Calculated properties

MoCl5 adsorbed on a full inhibitor layer of phenol (bound by phenol → C6H5O* + ½ H2; 5.6 per nm²), less one molecule per cell, on bare TiN(100) surface (1.78 nm² cell) was studied in r2SCAN+rVV10 (remark: not checked against measurements; its electronic state is in doubt; the adsorbed precursor has a lower state, perhaps behind a barrier; the adsorbed precursor is ionized, so this holds only at about one per cell), where its energy change on adsorption of the intact molecule (negative if bound) equals -1.80 eV.

Bis(cyclopentadienyl)ruthenium adsorbed on clean Ir(111) (1.02 nm² cell) was studied in r2SCAN+rVV10 (remark: crowded by its periodic images; the adsorbed molecule has a nearly broken bond), where its energy change on adsorption of the intact molecule (negative if bound) equals -2.46 eV.